DFT results

When La-for-Hf substitution at the (100)-plane 180° ferroelectric domain wall in o-phase (Pca2_1) Hf0.5Zr0.5O2 (with the tetragonal pattern reversed and the polar layers in register, cations ordered in planes that alternate along c, charge -1, defect at (0, 0, 0) of the non-polar parent's cell, one defect per 51 Å² of wall) is calculated with LDA on r2SCAN+rVV10 geometries (remark: not checked against measurements; the wall slides freely from some places; uncorrected for its images' field, which can attract the wall), the defect–wall interaction energy, with attraction counted as positive is 0.365 eV.
We ran r2SCAN on r2SCAN+rVV10 geometries on H⁺ bound to O at the 180° (010) domain wall in orthorhombic Pca2_1 HfO2 (no sign change of the tetragonal X2⁻ mode, polar layers in register, net charge +1, defect at fractional position (0.25, 0.75, 0.25) of the nonpolar parent, O site with CN = 3, wall area 53 Å² per defect) (remark: not checked against measurements; the proton changes its anion as the wall passes; a lower form on the path isn't counted; uncorrected for its images' field, which can attract the wall) and found that its defect–wall interaction energy, with attraction counted as positive is -0.009 eV.
We ran LDA on r2SCAN+rVV10 geometries on Al in place of Hf at the 180° domain wall on (010) in polar orthorhombic (Pca21) Hf0.5Zr0.5O2 (with the tetragonal pattern reversed and the polar layers in register, which is locally Pbca, cations ordered in planes that alternate along c, at +1% biaxial strain across the polar axis, charge -1, defect at (0, 0, 0) of the non-polar parent's cell, one defect per 53 Å² of wall) (remark: not checked against measurements; uncorrected for its images' field, which can attract the wall) and found that its defect–wall interaction energy, with attraction counted as positive is 0.001 eV and its absolute domain-to-domain energy difference of the defect is 0.000 eV.
We ran LDA on r2SCAN+rVV10 geometries on Hf_Al at the 180° domain wall parallel to (10-10) in hexagonal wurtzite AlN (-2% in-plane (0001) biaxial strain, zigzag inversion domain wall IDB*, charge +1, wall coverage of one defect per 92 Å²) (remark: not checked against measurements; uncorrected for its images' field, which can attract the wall) and found that its defect–wall interaction energy, with attraction counted as positive is 0.020 eV and its absolute domain-to-domain energy difference of the defect is 0.000 eV.
When wurtzite AlN, 180° DW, (10-10) wall plane, V_N at the wall (-2% in-plane (0001) biaxial strain, zigzag inversion domain wall IDB*, charge +1, wall coverage of one defect per 92 Å²) is calculated with r2SCAN+rVV10 (remark: not checked against measurements; uncorrected for its images' field, which can attract the wall), the defect–wall interaction energy, with attraction counted as positive is 0.274 eV and the absolute domain-to-domain energy difference of the defect is 0.000 eV.
We ran r2SCAN+rVV10 on tetragonal PbTiO3:K (K_Pb at a head-to-tail 90° DW, wall plane (101)) (defect at (0, 0, 0) in the nonpolar prototype cell, charge -1, areal density on the wall of 1 per 89 Å²) (remark: not checked against measurements; the periodic cell distorts the wall's potential step; uncorrected for its images' field, which can attract the wall) and found that its defect–wall interaction energy, with attraction counted as positive is 0.083 eV and its absolute domain-to-domain energy difference of the defect is 0.000 eV.
When tetragonal PbTiO3:Fe (Fe_Ti at a head-to-tail 90° DW, wall plane (101)) (defect at (0.5, 0.5, 0.5) in the nonpolar prototype cell, charge -1, areal density on the wall of 1 per 89 Å²) is calculated with LDA on r2SCAN+rVV10 geometries (remark: not checked against measurements; the periodic cell distorts the wall's potential step; uncorrected for its images' field, which can attract the wall), the defect–wall interaction energy, with attraction counted as positive is 0.044 eV and the absolute domain-to-domain energy difference of the defect is 0.007 eV.
When Ta in place of Ga at the 180° domain wall on (10-10) in wurtzite GaN (the zigzag inversion boundary IDB*, charge +2, one defect per 99 Å² of wall) is calculated with r2SCAN+rVV10 (remark: not checked against measurements; uncorrected for its images' field, which can attract the wall), the defect–wall interaction energy, with attraction counted as positive is 0.204 eV and the absolute domain-to-domain energy difference of the defect is 0.000 eV.
We ran r2SCAN+rVV10 on the Nb_Ta defect at the (11-20) 180° domain wall in R3c LiTaO3 (Y-type domain wall, defect charge 0, position (0.5, 0.5, 0.5) referred to the paraelectric parent's rhombohedral cell, one defect per 81 Å² in the wall plane) (remark: not checked against measurements) and found that its defect–wall interaction energy, with attraction counted as positive is -0.006 eV and its absolute domain-to-domain energy difference of the defect is 0.000 eV.
We ran r2SCAN on r2SCAN+rVV10 geometries on tetragonal PbTiO3 with Sr replacing Pb at the 180° domain wall on (100) (a and b fixed to the SrTiO3 lattice, q = 0, defect site (0, 0, 0) in the paraelectric reference cell, 65 Å² of wall per defect) (remark: not checked against measurements) and found that its defect–wall interaction energy, with attraction counted as positive is 0.126 eV and its absolute domain-to-domain energy difference of the defect is 0.001 eV.
We ran PBEsol on r2SCAN+rVV10 geometries on a vacancy of Al paired with O in place of N at the 180° domain wall on (10-10) in wurtzite AlN (the zigzag inversion boundary IDB*, charge -2, defect at (0.333, 0.667, 0) and (-0.333, 0.333, 0) of the non-polar parent's cell, one defect per 93 Å² of wall) (remark: not checked against measurements; uncorrected for its images' field, which can attract the wall) and found that its defect–wall interaction energy, with attraction counted as positive is 0.624 eV and its absolute domain-to-domain energy difference of the defect is 0.000 eV.
We ran LDA on r2SCAN+rVV10 geometries on Sn in place of Ti at the 180° domain wall on (100) in tetragonal BaTiO3 (with a and b clamped to SrTiO3, charge 0, defect at (0.5, 0.5, 0.5) of the non-polar parent's cell, one defect per 65 Å² of wall) (remark: not checked against measurements; the defect partly reverses its neighbours) and found that its defect–wall interaction energy, with attraction counted as positive is 0.036 eV and its absolute domain-to-domain energy difference of the defect is 0.001 eV.
We ran PBEsol on r2SCAN+rVV10 geometries on Si-for-Zr substitution at the (010)-plane 180° ferroelectric domain wall in o-phase (Pca2_1) ZrO2 (tetragonal order parameter of opposite sign on the two sides, polar layers in registry, local Pbca stacking, charge q = 0, defect at (0, 0, 0) referred to the nonpolar parent cell, 54 Å² of wall per defect) (remark: not checked against measurements) and found that its defect–wall interaction energy, with attraction counted as positive is 0.013 eV and its absolute domain-to-domain energy difference of the defect is 0.000 eV.
We ran LDA on r2SCAN+rVV10 geometries on Y_Ga at the 180° domain wall parallel to (10-10) in hexagonal wurtzite GaN (IDB* zigzag inversion boundary, net charge 0 on the defect, defect density on the wall 1 per 99 Å²) (remark: not checked against measurements) and found that its defect–wall interaction energy, with attraction counted as positive is 0.166 eV and its absolute domain-to-domain energy difference of the defect is 0.000 eV.
When C-for-Hf substitution at the (010)-plane 180° ferroelectric domain wall in o-phase (Pca2_1) Hf0.5Zr0.5O2 (for a defect in the 0 charge state at (0, 0, 0) of the nonpolar parent cell, one per 53 Å² of Pbca-like wall, tetragonal distortion inverted, polar layers in registry, cation layers alternating along c) is calculated with HSE06 on r2SCAN+rVV10 geometries (remark: not checked against measurements; the two domains differ here, though by symmetry they shouldn't), the defect–wall interaction energy, with attraction counted as positive is -0.003 eV and the absolute domain-to-domain energy difference of the defect is 0.408 eV.
We ran PBEsol on r2SCAN+rVV10 geometries on Zn_Al at the 180° domain wall parallel to (11-20) in hexagonal wurtzite AlN (inversion boundary with armchair structure, defects carrying charge -1, one in each 107 Å² of the wall plane) (remark: not checked against measurements; uncorrected for its images' field, which can attract the wall) and found that its defect–wall interaction energy, with attraction counted as positive is 0.012 eV and its absolute domain-to-domain energy difference of the defect is 0.000 eV.
When Si in place of Hf at the 180° domain wall on (010) in polar orthorhombic (Pca21) HfO2 (with the tetragonal pattern kept and the polar layers in register, at -1% biaxial strain across the polar axis, charge 0, defect at (0, 0, 0) of the non-polar parent's cell, one defect per 53 Å² of wall) is calculated with r2SCAN+rVV10 (remark: not checked against measurements; the wall slides freely from some places; the wall is held partway through a step, so it depends on the defects' spacing), the defect–wall interaction energy, with attraction counted as positive is 0.795 eV.
When the Si-for-Al and C-for-N co-substitution pair at the (10-10) 180° domain wall of wurtzite-structure AlN (zigzag IDB*, q = 0, defect sites (0.333, 0.667, 0) and (0.333, 0.667, -0.5) in the nonpolar parent cell, 1 defect per 93 Å²) is calculated with PBEsol on r2SCAN+rVV10 geometries (remark: not checked against measurements), the defect–wall interaction energy, with attraction counted as positive is 0.117 eV and the absolute domain-to-domain energy difference of the defect is 0.702 eV.
We ran HSE06 on r2SCAN+rVV10 geometries on V_O point defect at the 180° DW on (100) in o-ZrO2 (Pca2_1) (with the tetragonal pattern reversed and the polar layers in register, charge +2, defect at (0.25, 0.25, 0.25) of the non-polar parent's cell, 4-fold O site, one defect per 51 Å² of wall) (remark: not checked against measurements; the wall slides freely from some places; uncorrected for its images' field, which can attract the wall) and found that its defect–wall interaction energy, with attraction counted as positive is 0.398 eV.
We ran r2SCAN+rVV10 on Ta in place of Hf at the 180° domain wall on (100) in polar orthorhombic (Pca21) Hf0.5Zr0.5O2 (with the tetragonal pattern reversed and the polar layers in register, cations ordered in planes that alternate along c, charge +1, defect at (0, 0, 0) of the non-polar parent's cell, one defect per 51 Å² of wall) (remark: not checked against measurements; uncorrected for its images' field, which can attract the wall) and found that its defect–wall interaction energy, with attraction counted as positive is 0.078 eV and its absolute domain-to-domain energy difference of the defect is 0.003 eV.
When a vacancy of Pb at the head-to-tail 90° domain wall on (101) in tetragonal PbTiO3 (defect at (0, 0, 0) in the nonpolar prototype cell, charge -2, areal density on the wall of 1 per 89 Å²) is calculated with r2SCAN+rVV10 (remark: not checked against measurements; the periodic cell distorts the wall's potential step; uncorrected for its images' field, which can attract the wall), the defect–wall interaction energy, with attraction counted as positive is 0.090 eV and the absolute domain-to-domain energy difference of the defect is 0.002 eV.
We ran r2SCAN on r2SCAN+rVV10 geometries on Gd-for-Zr substitution at the (010)-plane 180° ferroelectric domain wall in o-phase (Pca2_1) ZrO2 (tetragonal order parameter of opposite sign on the two sides, polar layers in registry, local Pbca stacking, charge q = -1, defect at (0, 0, 0) referred to the nonpolar parent cell, 54 Å² of wall per defect) (remark: not checked against measurements; uncorrected for its images' field, which can attract the wall) and found that its defect–wall interaction energy, with attraction counted as positive is 0.055 eV and its absolute domain-to-domain energy difference of the defect is 0.000 eV.
When Sc in place of Ga paired with Sc in place of Ga at the 180° domain wall on (21-30) in wurtzite GaN (an IDB* with a kink every 2½ cells, whose step moves those kinks, charge 0, defect at (0.333, 0.667, 0) and (-0.333, 0.333, -0.5) of the non-polar parent's cell, one defect per 87 Å² of wall) is calculated with HSE06 on r2SCAN+rVV10 geometries (remark: not checked against measurements), the defect–wall interaction energy, with attraction counted as positive is 0.206 eV and the absolute domain-to-domain energy difference of the defect is 0.000 eV.
When Mo in place of Nb at the 180° domain wall on (11-20) in R3c LiNbO3 (the Y wall, charge +1, defect at (0.5, 0.5, 0.5) of the non-polar parent's rhombohedral cell, one defect per 82 Å² of wall) is calculated with r2SCAN on r2SCAN+rVV10 geometries (remark: not checked against measurements; uncorrected for its images' field, which can attract the wall), the defect–wall interaction energy, with attraction counted as positive is 0.030 eV and the absolute domain-to-domain energy difference of the defect is 0.000 eV.
We ran LDA on r2SCAN+rVV10 geometries on a vacancy of O at the 180° domain wall on (100) in polar orthorhombic (Pca21) HfO2 (with the tetragonal pattern reversed and the polar layers in register, charge +2, defect at (0.25, 0.25, 0.25) of the non-polar parent's cell, 4-fold O site, one defect per 51 Å² of wall) (remark: not checked against measurements; the wall slides freely from some places; uncorrected for its images' field, which can attract the wall) and found that its defect–wall interaction energy, with attraction counted as positive is 0.299 eV.
We ran r2SCAN on r2SCAN+rVV10 geometries on a proton bound to O at the 180° domain wall on (100) in tetragonal BaTiO3 (a and b fixed to the SrTiO3 lattice, q = +1, defect site (0.5, 0, 0.5) in the paraelectric reference cell, 65 Å² of wall per defect) (remark: not checked against measurements; uncorrected for its images' field, which can attract the wall) and found that its defect–wall interaction energy, with attraction counted as positive is 0.010 eV and its absolute domain-to-domain energy difference of the defect is 0.000 eV.
When paired Y_Hf and V_O at the 180° DW on (100) in o-HfO2 (Pca2_1) (with the tetragonal pattern reversed and the polar layers in register, charge +1, defect at (0, 0, 0) and (0.25, -0.25, 0.25) of the non-polar parent's cell, 3-fold O site, one defect per 51 Å² of wall) is calculated with LDA on r2SCAN+rVV10 geometries (remark: not checked against measurements; the defect changes its form as the wall passes; a layer can be half reversed, so the wall's places are only nominal; the wall slides freely from some places; the wall is held partway through a step, so it depends on the defects' spacing; uncorrected for its images' field, which can attract the wall), the defect–wall interaction energy, with attraction counted as positive is 1.265 eV.
We ran r2SCAN+rVV10 on Mg in place of Ti paired with a vacancy of O at the 180° domain wall on (100) in tetragonal PbTiO3 (with a and b clamped to SrTiO3, charge 0, defect at (0.5, 0.5, 0.5) and (0.5, 0.5, 0) of the non-polar parent's cell, one defect per 65 Å² of wall) (remark: not checked against measurements; the defect partly reverses its neighbours) and found that its defect–wall interaction energy, with attraction counted as positive is 0.061 eV and its absolute domain-to-domain energy difference of the defect is 0.240 eV.
When V_O point defect at the 180° DW on (100) in o-Hf0.5Zr0.5O2 (Pca2_1) (with the tetragonal pattern reversed and the polar layers in register, cations ordered in planes that alternate along c, charge +1, defect at (0.25, 0.75, 0.25) of the non-polar parent's cell, 3-fold O site, one defect per 51 Å² of wall) is calculated with r2SCAN on r2SCAN+rVV10 geometries (remark: not checked against measurements; the wall doesn't stay at some places; the wall slides freely from some places; uncorrected for its images' field, which can attract the wall), the defect–wall interaction energy, with attraction counted as positive is 0.553 eV.
We ran r2SCAN+rVV10 on Hf-for-Zr substitution at the (100)-plane 180° ferroelectric domain wall in o-phase (Pca2_1) ZrO2 (with the tetragonal pattern reversed and the polar layers in register, charge 0, defect at (0, 0, 0) of the non-polar parent's cell, one defect per 51 Å² of wall) (remark: not checked against measurements) and found that its defect–wall interaction energy, with attraction counted as positive is 0.004 eV and its absolute domain-to-domain energy difference of the defect is 0.000 eV.
We ran r2SCAN+rVV10 on In_Ga at the 180° domain wall parallel to (21-30) in hexagonal wurtzite GaN (IDB* with kinks 2.5 u.c. apart, migration step = shift of the existing kinks, q = 0, A_wall = 87 Å² per defect) (remark: not checked against measurements) and found that its defect–wall interaction energy, with attraction counted as positive is 0.018 eV and its absolute domain-to-domain energy difference of the defect is 0.000 eV.
When Mg_Zn at the 180° domain wall parallel to (10-10) in hexagonal wurtzite ZnO (IDB* zigzag inversion boundary, net charge 0 on the defect, defect density on the wall 1 per 101 Å²) is calculated with LDA on r2SCAN+rVV10 geometries (remark: not checked against measurements), the defect–wall interaction energy, with attraction counted as positive is 0.013 eV and the absolute domain-to-domain energy difference of the defect is 0.000 eV.